Calculated properties

ordered In₀.₂Ga₀.₄Al₀.₄Sb₀.₈As₀.₂ (space group Cm) was studied in GGA-PBE, where its mean Sb–neighbor distance (4 nearest neighbors) equals 2.714 Å and its mean As–neighbor distance (4 nearest neighbors) equals 2.585 Å.
Within r2SCAN meta-GGA, As₃Ga₂In(010) (space group Cmc2₁) (3.5 Å thick layer) is found to have an avg. NN distance r_NN of 2.437 Å, a height difference between the highest and lowest nuclei in the film of 1.838 Å and a closest atom–atom distance of 2.404 Å.
When bulk HfO2 (phase not stated) is measured, the smallest direct gap is 5.9 eV. Within HSEsol, hafnium oxide(010) (space group P2₁2₁2) (10.3 Å thick layer) is found to have a calculated direct band gap of 3.704 eV.
CrHf₃N₄ (space group P4/mmm) was studied in r2SCAN meta-GGA, where its volume equals 11.1 Å3/atom.